First-principles data

| Crystal | System | Theory | Remark | Thermodynamic threshold energy at 0 K [eV] |
|---|---|---|---|---|
| gas-phase dissociative ionization e⁻ + AlMe2(tBu) → AlMe(tBu)⁺ + CH3 + 2 e⁻ | - | r²SCAN-D4//ωB97X-D3(BJ) | not checked against measurements | 9.34 |
| the gas-phase dissociative ionization e⁻ + TeH(OEt) → Te(OEt) + H⁺ + 2 e⁻ | - | CCSD(T)//ωB97X-D3(BJ) | not checked against measurements | 16.25 |
| gas-phase dissociative electron attachment e⁻ + SnCl(OEt) → SnCl⁻ + OEt | - | PBE0-D3(BJ)//ωB97X-D3(BJ) | not checked against measurements; a structure keeps a stray imaginary mode | 1.88 |
| gas-phase dissociative ionization e⁻ + Zr(iPr)(OMe)3 → Zr(iPr)(OMe)2⁺ (rearranged) + OCH3 + 2 e⁻ | - | B2GP-PLYP-D3(BJ)//ωB97X-D3(BJ) | not checked against measurements | 10.54 |
| electron-induced cleavage of a free SnO(OH) molecule into neutral SnO, the OH⁺ fragment ion and 2 outgoing electrons | - | B2GP-PLYP-D3(BJ)//ωB97X-D3(BJ) | not checked against measurements | 14.60 |
| the gas-phase dissociative ionization e⁻ + GaCl3(C2H4) → GaCl2(C2H4) + Cl⁺ + 2 e⁻ | - | B2GP-PLYP-D3(BJ)//ωB97X-D3(BJ) | not checked against measurements | 17.01 |
| process SOBr₂(g) + e⁻ → SBr₂(g) + O⁺(g) + 2e⁻ | - | PBE0-D3(BJ)//ωB97X-D3(BJ) | not checked against measurements | 18.06 |
| gas-phase dissociative ionization e⁻ + BHMeCl → BHCl⁺ + CH3 + 2 e⁻ | - | ωB97M-V//ωB97X-D3(BJ) | not checked against measurements | 12.02 |
| the gas-phase ion-pair formation e⁻ + GaMe(OH) → Ga(OH)⁺ + CH3⁻ + e⁻ | - | B2GP-PLYP-D3(BJ)//ωB97X-D3(BJ) | not checked against measurements | 10.49 |
| Sn⁻ + I channel of DEA to gaseous SnI | - | CCSD(T)//ωB97X-D3(BJ) | not checked against measurements | 1.43 |
| gas-phase dissociative ionization e⁻ + SnH2(NMe3) → SnH2 + NMe3⁺ + 2 e⁻ | - | r²SCAN-D4//ωB97X-D3(BJ) | not checked against measurements | 8.55 |
| the gas-phase dissociative ionization e⁻ + SiH2(NMe2)2 → SiH(NMe2)2⁺ + H + 2 e⁻ | - | r²SCAN-D4//ωB97X-D3(BJ) | not checked against measurements | 9.23 |
| the gas-phase dissociative ionization e⁻ + tBu-dad → (CH3)3CNCHCHN⁺ (as loosely held pieces) + tBu + 2 e⁻ | parent molecule: 1,4-di-tert-butyl-1,4-diazabutadiene | ωB97M-V//ωB97X-D3(BJ) | - | 9.07 |
| electron attachment to an isolated Ga(NH₂)₂ molecule with dissociation into neutral Ga(NH₂) and the NH₂⁻ anion | - | B2GP-PLYP-D3(BJ)//ωB97X-D3(BJ) | not checked against measurements | 0.99 |
| gas-phase dissociative electron attachment e⁻ + InMe2(iBu) → InMe2⁻ + iBu | - | ωB97M-V//ωB97X-D3(BJ) | not checked against measurements | 1.39 |
| the gas-phase ion-pair formation e⁻ + CHF2Br → CHFBr⁺ + F⁻ + e⁻ | - | B2GP-PLYP-D3(BJ)//ωB97X-D3(BJ) | not checked against measurements | 9.87 |